First-principles data

DFT-r2SCAN gives the 70° asymmetric grain boundary (10 -6 -4 1)/(8 -6 -2 -9) containing F solute atoms in close-packed hexagonal Ru (most stable arrangement found, 1.99 solute atoms per nm²) (remark: not checked against measurements; the solute changed the boundary's structure) a segregation energy from its most stable site in bulk Ru, mean per solute atom (negative if bound) of -3.22 eV.